Simulation summary

the 1:1 reaction of aqueous [WO4]²⁻ with dissolved C2H4O3 yielding [WO2(C2H2O3)(OH)2]²⁻ (ligand, in any protonation state: glycolate) was studied in ωB97M-V/SMD//B3LYP-D4 with no outer waters (remark: not checked against measurements, and ωB97M-V/SMD's mean absolute error on binding constants is 9.3 log units), where its logarithm of the equilibrium constant (log_10 K) at 25 °C equals 5.3 and its standard Gibbs energy of reaction (Δ_rG°) at 25 °C equals -30.0 kJ mol⁻¹.
Within DLPNO-CCSD(T)/CBS//B3LYP-D4 plus ωB97M-V/SMD solvation with no outer waters, the aqueous equilibrium [WO3(C2H4NO2)(OH)]²⁻ + C2H5NO2 ⇌ [WO3(C2H4NO2)2]²⁻ + H2O (ligand, in any protonation state: glycinate) (remark: not checked against measurements, and ωB97M-V/SMD's mean absolute error on binding constants is 9.3 log units) is found to have a logarithm of the equilibrium constant (log_10 K) at 25 °C of 4.0.
Within LC-ωPBE-D3(BJ)/SMD//B3LYP-D4 with no outer waters, Mo(OH)4(H2O)2 + C4H6O6 = Mo(C4H3O6)(OH)(H2O)2 + 3 H2O (aqueous) (ligand, in any protonation state: L-tartrate) (remark: not checked against measurements, and ωB97M-V/SMD's mean absolute error on binding constants is 9.3 log units) is found to have a logarithm of the equilibrium constant (log_10 K) at 25 °C of 13.0.
the aqueous equilibrium [TeO(OH)2(H2O)] + C6H8O7 ⇌ [Te(C6H6O7)(OH)2(H2O)] + H2O (ligand, in any protonation state: citrate) was studied in PBE0-D3(BJ)/SMD//B3LYP-D4 with no outer waters (remark: not checked against measurements, and ωB97M-V/SMD's mean absolute error on binding constants is 9.3 log units), where its logarithm of the equilibrium constant (log_10 K) at 25 °C equals 5.6.
Within ωB97M-V/SMD//B3LYP-D4 with no outer waters and a literature proton hydration energy, the aqueous-phase complexation reaction Sn(SO4)(OH)2(H2O)3 + HSO4⁻ + H⁺ ⇌ Sn(HSO4)(SO4)(OH)(H2O)3 + H2O (ligand, in any protonation state: sulfate) (remark: not checked against measurements, and ωB97M-V/SMD's mean absolute error on binding constants is 9.3 log units) is found to have a logarithm of the equilibrium constant (log_10 K) at 25 °C of -4.8 and a standard Gibbs energy of reaction (Δ_rG°) at 25 °C of 27.5 kJ mol⁻¹.
Within ωB97M-V/C-PCM//B3LYP-D4 with no outer waters, the aqueous equilibrium [VO2(OH)2]⁻ + C6H6O2 ⇌ [VO(C6H4O2)(OH)2(H2O)]⁻ (ligand, in any protonation state: catecholate) (remark: not checked against measurements, and ωB97M-V/SMD's mean absolute error on binding constants is 9.3 log units) is found to have a logarithm of the equilibrium constant (log_10 K) at 25 °C of -2.6.
the aqueous-phase complexation reaction Nb(SO4)(OH)3(H2O)2 + HSO4⁻ + H⁺ ⇌ NbO(HSO4)(SO4)(H2O)3 + H2O (ligand, in any protonation state: sulfate) was studied in PBE0-D3(BJ)/SMD//B3LYP-D4 with 12 explicit outer waters (remark: not checked against measurements, and ωB97M-V/SMD's mean absolute error on binding constants is 2.5 log units), where its logarithm of the equilibrium constant (log_10 K) at 25 °C equals -5.9.